First-principles data

r2SCAN with spin–orbit coupling predicts that Ba2SnS4 [P2_1/c] has a r²SCAN bandgap including SOC of 2.45 eV.
r2SCAN+rVV10 predicts that AuBS2 [C2/c] has a ∂E_g/∂p of -134 meV/GPa, a calculated volume deformation potential of the band gap a_V of 2.40 eV, a calculated direct band gap deformation potential ∂E_g,dir/∂ln V of 3.09 eV and a B of 17.9 GPa.